At the PBEsol level, BaNa3P3Sr2 [Amm2] shows an average nearest-neighbor distance around Ba (CN = 11) of 3.422 Å.